When [Cu(C<sub>10</sub>H<sub>13</sub>N<sub>2</sub>O<sub>8</sub>)]⁻ in aqueous solution (distorted octahedral, doublet, ligand bound by 2 amine N and 4 carboxyl O, protonated at carboxyl O; ligand, in any protonation state: ethylenediaminetetraacetate) is calculated with ωB97M-V/SMD//B3LYP-D4 with no outer waters, the WBI_min(Cu–O_carboxyl) is 0.04, the maximum bond order (Wiberg) between Cu and a coordinated carboxyl O is 0.20, the smallest Wiberg bond order of the Cu–N(amine) bonds to the ligand is 0.18 and the highest Cu–amine N Wiberg bond index to the ligand is 0.22.